DFT results

1. oxygen vacancy (V_O) close to the interface between amorphous HfO2 and amorphous Al2O3, a-HfO2 side, 4.1 Å from interface 1, site with 3 Hf nearest neighbors: HSE06 (remark: one site in one model; this method missed its lab check) defect level (+1/0) above E_V of a-HfO2 3.51 eV, thermodynamic transition level (+1/0), energy below the conduction band minimum of amorphous HfO2 2.04 eV, defect level (+1/0) above E_V of a-Al2O3 3.68 eV, thermodynamic transition level (+1/0), energy below the conduction band minimum of amorphous Al2O3 1.75 eV